First-principles data

- amorphous In-Ga-Zn oxide (In:Ga:Zn = 4:1:1), Zn atom (neighbours O at 1.93, 1.95, 2.18 and 2.19 Å; H at 1.90 Å; nearest metal In at 2.76 Å; 1.9 Å from the defect) at an O vacancy holding two H (charge +2; as one H on metal and a hydroxyl; the missing O was bonded to 3 In and 1 Zn; nearest metals Zn at 1.9 Å, In at 2.1 Å, In at 2.2 Å, In at 2.4 Å and In at 3.6 Å): HSE06 on r²SCAN geometries (remark: such values missed their lab check; a learned potential made the glass) ⁶⁷Zn NMR quadrupolar coupling parameter C_Q 29.6 MHz, η_Q 0.71
- gas-phase reaction IrI4 → IrI3 + I: PBE0-D3(BJ) (remark: not checked against measurements; a ground state's spin is unsure) enthalpy of bond dissociation at 298 K 162.8 kJ/mol, molar reaction entropy Δ_rS_m at 298 K and 1 bar 131 J/(mol K)
- loss of one H atom from adsorbed CCHCHCHCHC to the Ir(111) surface, leaving CCHCHCHCC* and H*: rev-vdW-DF2 stretched C-H bond length in the TS geometry (bond breaking) 1.41 angstrom, magnitude of the imaginary vibrational wavenumber at the saddle point, slab kept rigid 535 cm-1, q_Bader(ads) at the TS -0.60 e, ZPE correction to E_a,fwd -0.16 eV
- Au adatom on free-standing monolayer GeS (puckered): r²SCAN+rVV10 (remark: such values missed their lab check) donor level (0/+1) above E_v 0.76 eV, donor level (0/+1) below E_c 1.22 eV, absolute (+1/0) transition level (vacuum level = 0) -4.58 eV, acceptor level (−1/0) above E_v 1.32 eV, acceptor level (−1/0) below E_c 0.66 eV, absolute (0/-1) transition level (vacuum level = 0) -4.01 eV
- loss of one H atom from adsorbed CHCHCHCHC to the Ni(111) surface, leaving CHCCHCHC* and H*: harmonic transition-state theory on optB88-vdW//rev-vdW-DF2 (remark: the same calculation in rev-vdW-DF2 missed its lab check on barriers) log10 of the forward rate coefficient in s⁻¹ at 200 °C 6.6, log10 of the forward rate coefficient in s⁻¹ at 300 °C 7.8, log10 of the forward rate coefficient in s⁻¹ at 400 °C 8.7, lg(k_rev/s⁻¹) at 300 °C, site-normalised, unit coverages 4.5
- InGaZnO4 (amorphous, low density, 4.75 g/cm³), O atom (bonded to 1 Ga and 2 Zn; 3.79 Å from the defect) at interstitial H (charge -1; as a hydroxyl; nearest metals Zn at 2.5 Å, In at 2.6 Å, Zn at 2.6 Å, In at 3.0 Å and Zn at 3.0 Å): r²SCAN (remark: not checked against measurements; a learned potential made the glass; it may ionize in a larger cell; metals trap two of the electrons, and in HSE06 such forms are almost never as stable as charge +1; without the cell's charged background, about 0.2 eV higher per unit of positive charge; with the core hole its sign may differ) O 1s BE shift (initial state only) vs. mean O BE of the defect-free film -0.70 eV, O 1s binding energy shift without final-state effects, relative to the same atom in the absence of the defect -0.04 eV
- amorphous indium zinc oxide with an atomic In:Zn ratio of 1:2, In atom (neighbours O at 2.05, 2.11, 2.15, 2.17 and 2.21 Å; nearest metal Zn at 2.99 Å; 2.37 Å from the defect) at an O vacancy (charge +2; the missing O was bonded to 3 In and 2 Zn; nearest metals Zn at 2.2 Å, In at 2.4 Å, In at 2.4 Å, Zn at 2.4 Å and In at 2.6 Å): r²SCAN (remark: not checked against measurements; a learned potential made the glass; without the cell's charged background, about 0.2 eV higher per unit of positive charge; with the core hole its sign may differ) In 1s BE shift (initial state only) vs. mean In BE of the defect-free film 0.27 eV, In 1s binding energy shift without final-state effects, relative to the same atom in the absence of the defect 0.49 eV
- a-In–Ga–Zn–O with cation ratio In:Ga:Zn = 1:1:2, Zn atom (bonded to 4 O; 3.41 Å from the defect) at an O vacancy holding two H (charge +2; as one H on metal and a hydroxyl; the missing O was bonded to 3 In and 1 Zn; nearest metals Zn at 1.9 Å, In at 2.0 Å, In at 2.3 Å, In at 2.9 Å and Zn at 3.7 Å): LAK on r²SCAN geometries (remark: such values missed their lab check; a learned potential made the glass) ⁶⁷Zn NMR quadrupolar coupling parameter C_Q -13.0 MHz
- β-Si3N4 (P6_3/m), oxygen–vacancy defect pair (O_N–V_Si), charge -3, on the N site with 3 Si at 1.73 Å, atom: N with 2 Si at 1.61 to 1.62 Å, 1.9 Å from the defect: r²SCAN ground-state q_Bader(N) -2.21 e, Δq_Bader(N) relative to the pristine bulk 0.10 e
- bare TiN(100), reaction [C4H7O]* + Mo(NtBu)2(NMe2)2 → NMe2* + [C4H7O]Mo(NtBu)2(NMe2)* (Mo(NtBu)2(NMe2)2 = bis(tert-butylimido)bis(dimethylamido)molybdenum) at a full inhibitor layer of butanal (bound by butanal → C4H7O* + ½ H2; 5.6 per nm²), less one molecule per cell,, 1.78 nm² cell, gas at 10 Pa: transition-state theory on optB88-vdW//r²SCAN+rVV10 (remark: not checked against measurements; a product has no bond to the surface, and might desorb; an unconfirmed saddle; other bonds change too; with estimated vibrations) log10 k_r (reverse reaction, k_r in s⁻¹) at 250 °C -4.7
- Cd on Sn's site in free-standing monolayer 1T-SnSe2: HSE (remark: a charge is only barely stable; such values missed their lab check) acceptor level (−1/0) above E_v 1.34 eV, acceptor level (−1/0) below E_c 0.18 eV, absolute (0/-1) transition level (vacuum level = 0) -5.24 eV, double acceptor level (−2/−1) above E_v 1.39 eV, double acceptor level (−2/−1) below E_c 0.13 eV, absolute (-1/-2) transition level (vacuum level = 0) -5.18 eV
- amorphous indium gallium oxide with an atomic In:Ga ratio of 1:5, In atom (bonded to 5 O at 2.04 to 2.16 Å), pristine, quenched model 2: LAK on r²SCAN geometries (remark: such values missed their lab check, which had only other elements; a learned potential made the glass) C_Q(¹¹⁵In) 284 MHz
- a-Al2O3 (7.2 OH/nm²), reaction [CHO2]* + MoO2Cl2 → Cl* + [CHO2]MoO2Cl* at a full inhibitor layer of HCOOH (bound by HCOOH + OH* → CHO2* + H2O; 4.5 per nm²), less one molecule per cell,, 1.11 nm² supercell: r²SCAN+rVV10 (remark: not checked against measurements; one patch of a glass that a learned potential made; other bonds change too; the slab has a lower form) transition-state energy relative to the separated reactants 0.02 eV, activation barrier from the adsorbed state 0.92 eV, adsorbed-product state energy with respect to the isolated reactants -0.51 eV
- single Mo adatom on one layer of pseudomorphic Rh on Ru(0001): transition-state theory on RPBE with r²SCAN+rVV10's prefactor (remark: not checked against measurements; the added element's arrangement is assumed) hop frequency per pathway in the easiest direction at 25 °C 13000 s⁻¹, hop frequency per pathway in the easiest direction at 100 °C 650000 s⁻¹, hop frequency per pathway in the easiest direction at 250 °C 5.6e+07 s⁻¹, hop frequency per pathway in the easiest direction at 400 °C 6.6e+08 s⁻¹
- methylated amorphous SiO2 with 2.8 Si-CH3/nm² and 1.4 OH/nm² (model of SiOCH), reaction O-H* + SiH3(NSi2H6) → O-SiH2(NSi2H6)* + H2, 1.45 nm² surface unit cell, gas-phase pressure of 10 Pa: transition-state theory on r²SCAN+rVV10 (remark: this method missed its lab check on sticking probabilities; one patch of a glass that a learned potential made; the slab may have a lower form; with estimated vibrations) lg(r_net / s⁻¹) per site, competing pathways excluded, T = 150 °C -10.8, lg(r_net / s⁻¹) per site, competing pathways excluded, T = 250 °C -9.0, lg(r_net / s⁻¹) per site, competing pathways excluded, T = 350 °C -7.8, lg(r_net / s⁻¹) per site, competing pathways excluded, T = 450 °C -6.9
- F⁻-induced Si–O scission of Si(NH2)(OH)2-OSiH3 (SiON cluster model) in water, 3 added explicit waters, c(etchant) = 1 mol/L, along the associative path: ωB97M-V/SMD//B3LYP-D4 (remark: this method missed its lab check) Gibbs free energy of association of the separated reactants into the reactant complex at 25 °C 17.5 kJ/mol, free energy of the Si–F bond-forming transition state TS1 relative to the isolated reactants at 25 °C 35.4 kJ/mol, Gibbs energy of the addition intermediate at 25 °C measured from the isolated reactants 24.8 kJ/mol, ΔG(isolated reactants → transition state 2) for cleavage of the Si–O bond at 25 °C 61.0 kJ/mol, G_rel of the product complex (25 °C, reference: infinitely separated reactants) 12.1 kJ/mol
- O⁻ production by DEA to gas-phase HfOCl2 with HfCl2 as the neutral fragment: PBE0-D3(BJ)//ωB97X-D3(BJ) (remark: not checked against measurements) thermochemical onset at 0 K 5.79 eV
- charge-compensated Y/Ce co-doped polar orthorhombic Hf0.5Zr0.5O2 (Pca2_1) with Y on 12.5% and Ce on 6.25% of cation sites and vacancies on 3.12% of O sites, zero external stress, one Hf13Zr13Y4Ce2O62 SQS supercell, one domain, index 1 for the long axis and 3 for the polar axis, pointing along P relative to fluorite: HSE (remark: not checked against measurements; the polar phase is strongly distorted; a more distorted form of the stress-free polar phase is lower) d31 1.6 pm/V, d32 -1.2 pm/V, d15 2.4 pm/V, d24 11.6 pm/V
- 4-layer stack of InSe in AbbA BccB AbbA BaaB stacking, stacking listed bottom to top, anions in uppercase: HSE06 on r²SCAN+rVV10 geometries (remark: not checked against measurements) share of the CBM partial charge density in layer 1 from the bottom 19 %, share of the CBM partial charge density in layer 2 from the bottom 32 %, share of the CBM partial charge density in layer 3 from the bottom 30 %, share of the CBM partial charge density in layer 4 from the bottom 18 %
- Cl-doped amorphous In-Zn-O (one Cl_O, In:Zn = 1:3), O site with Zn–O = 2.02 Å and In–O = 2.11, 2.11, 2.45 Å before defect formation: DD-PBE0 (remark: a learned potential made the glass; not checked against measurements; one site in one model) incorporation energy of ½Cl2 into the O vacancy (initial charge 0, final charge +1, Fermi energy at the CBM, negative if exothermic) -1.23 eV, incorporation energy of ½Cl2 into the O vacancy (initial charge +2, final charge +1, Fermi energy at the CBM, negative if exothermic) -0.90 eV
- gaseous tricarbonyl(methylcyclopentadienyl)manganese (Mn(MeCp)(CO)3), C atom (bonded to O and Mn; one of 3 alike), one molecule in free space: r²SCAN+rVV10 interatomic distance between bonded C and O atoms 1.15 angstrom, interatomic distance between bonded C and Mn atoms 1.77 angstrom
- (Y,Nb)-codoped HfO2 in the non-polar Pbcn phase, with Y on 12.5% and Nb on 12.5% of cation sites, relaxed lattice parameters and positions (zero stress), one Hf24Y4Nb4O64 SQS, no configurational averaging: HSE06 on r²SCAN+rVV10 geometries (remark: not checked against measurements) calculated VBM–CBM gap (counting any defect levels) 5.17 eV
- an isolated pair of neutral Ag and Ta atoms, lowest electronic state found, relative to the separate atoms: scalar-relativistic Hartree-Fock (remark: not checked against measurements; lacks spin-orbit coupling, which matters here) interaction energy at a separation of 1.8 Å 8.960 eV, interaction energy at a separation of 2 Å 4.151 eV, interaction energy at a separation of 2.2 Å 1.671 eV, interaction energy at a separation of 2.4 Å 0.425 eV
- the reaction SiH3Cl* → SiH2Cl* + H* on Si/Ti-terminated C54-TiSi2(131) (axes a < b < c): harmonic transition-state theory on optB88-vdW//rev-vdW-DF2 (remark: the same calculation in rev-vdW-DF2 missed its lab check on barriers; it probably has a faster way to split) log10 of the forward rate coefficient in s⁻¹ at 200 °C 13.0, log10 of the forward rate coefficient in s⁻¹ at 300 °C 13.0, log10 of the forward rate coefficient in s⁻¹ at 400 °C 13.0, lg(k_rev/s⁻¹) at 300 °C, site-normalised, unit coverages 11.2, log10 of the reactive sticking coefficient at 300 °C 0.0